DFT results

P2* on Ni/Si-terminated NiSi(111) was studied in optB88-vdW//rev-vdW-DF2 (remark: the same calculation in rev-vdW-DF2 missed its lab check), where its formation energy relative to PH3(g) and H2(g) equals -1.69 eV.
an O vacancy near the interface of amorphous Al2O3 on amorphous InGaZn4O7 (0.2 Å into the amorphous InGaZn4O7 from interface 2, at a site bonded to 1 Al + 1 In + 1 Zn, Fermi level at the VBM of amorphous InGaZn4O7, against O2 molecules) was studied in HISS (remark: one site in one model; a lower structure may be missing; not checked against measurements), where its E^f (q = +2) equals -1.83 eV.
Within rev-vdW-DF2, Cu(CH3N(CH3)CH2CH(CH2)O)(dmap) adsorbed on Al-terminated θ-CuAl2(001) (dmap: 1-dimethylamino-2-propoxide) (remark: this method missed its lab check; a bond is so stretched that an adsorbate may be little more than its pieces) is found to have a ΔE_f (vs. Cu(s), CH4(g), H2O(g), NH3(g), H2(g)) of 6.40 eV.
Within r2SCAN+rVV10//rev-vdW-DF2, Cp adsorbed on Rh(211) (remark: the same calculation in rev-vdW-DF2 missed its lab check; the slab's lower magnetic state isn't used) is found to have a formation energy relative to CH4(g) and H2(g) of 3.93 eV.
Ru(cyclo[CCHCHCHCH]) adsorbed on Ru(10-11) was studied in r2SCAN+rVV10//rev-vdW-DF2 (remark: the same calculation in rev-vdW-DF2 missed its lab check), where its formation energy with Ru(s), CH4(g) and H2(g) as reference states equals 5.33 eV.
Ti(N(CH3)2)2Cp adsorbed on Al-terminated Al3Ti(110) was studied in rev-vdW-DF2 (remark: this method missed its lab check), where its formation energy referenced to solid Ti and gas-phase CH4, NH3 and H2 equals 5.96 eV.
N_O in a-InGaZnO4 (E_F at the CB minimum, chemical potentials set to half the N2 and O2 energies, oxygen site previously 1.89 Å from Ga, 1.95 Å from Zn and 2.12 Å from In) was studied in DD-PBE0 (remark: a learned potential made the glass; not checked against measurements, and a related check on crystals missed; a single hole may be bound too weakly; one site in one model), where its defect formation energy E^f[X^q] for q = 0 equals 4.74 eV.
SiH(ads) on Ir(211) was studied in RPBE//rev-vdW-DF2 (remark: the same calculation in rev-vdW-DF2 missed its lab check), where its formation energy relative to SiH4(g) and H2(g) equals -2.41 eV.
O* on W(110) was studied in rev-vdW-DF2 (remark: this method missed its lab check), where its formation energy relative to H2O(g) and H2(g) equals -1.87 eV.
Within optB88-vdW//rev-vdW-DF2, CF2C(O)CCO(ads) on Cu(111) (remark: the same calculation in rev-vdW-DF2 missed its lab check) is found to have a ΔE_f [H2O(g)/CH4(g)/HF(g)/H2(g) reference] of 8.42 eV.
an interstitial N2 molecule in amorphous In-Ga-Zn oxide (In:Ga:Zn = 2:1:1) (at a site beside a void where it rests at charge 0 as an N2 molecule, with N bonded to no metal, and N bonded to no metal, Fermi level at the conduction band minimum, against N2 gas) was studied in DD-PBE0 (remark: a learned potential made the glass; not checked against measurements; without dispersion; one site in one model), where its defect formation energy E^f[X^q] for q = 0 equals 1.41 eV.
Within DD-PBE0, the O-site N dopant in amorphous InGaZnO (In/Ga/Zn = 1/4/1) (O site, pre-defect bonds to Ga of 1.81/1.93/1.94 Å, E_F = E_C, vs. ½N2 and ½O2) (remark: a learned potential made the glass; not checked against measurements, and a related check on crystals missed; one site in one model) is found to have a defect formation energy E^f[X^q] for q = +1 of 6.26 eV.
Within HSE06, an O vacancy near the SiO2/strained-Si0.75Ge0.25(001) interface, strain set by Si (in a-SiO2, 2.1 Å from interface 2, site bonded to 2 Si, E_F at the Si0.75Ge0.25 VBM, referenced to molecular O2) (remark: one site in one model; not checked against measurements) is found to have an E^f (q = +2) of 8.94 eV, an E^f (q = +1) of 8.27 eV and an E^f (q = 0) of 5.99 eV.
Within optB88-vdW//rev-vdW-DF2, Ni(cyclo[CCHCHCHCH]) adsorbed on Al/Ni-terminated NiAl(110) (remark: the same calculation in rev-vdW-DF2 missed its lab check) is found to have a formation energy with Ni(s), CH4(g) and H2(g) as reference states of 6.27 eV.
Within r2SCAN, self-trapped holes (a peroxide at charge +2) in amorphous In-Ga oxide (In:Ga = 3:1) (on atoms within a few Å of an O site at the top of the valence band, originally bonded to Ga at 1.90 Å, In at 2.13 Å, In at 2.18 Å, Fermi level at the conduction band minimum, against the perfect film) (remark: a learned potential made the glass; not checked against measurements, and a related check on crystals missed; one site in one model; includes a lasting rearrangement of the glass) is found to have a defect formation energy E^f[X^q] for q = +2 of 2.13 eV.
O-site N in amorphous In-Zn mixed oxide ([In]:[Zn] = 5:1) (site: O, original coordination: 2 Zn (1.86, 1.98 Å) + 1 In (2.04 Å), Fermi level: CBM, reference states: ½N2 and ½O2) was studied in DD-PBE0 (remark: a learned potential made the glass; not checked against measurements, and a related check on crystals missed; a single hole may be bound too weakly; one site in one model), where its defect formation energy E^f[X^q] for q = 0 equals 4.37 eV.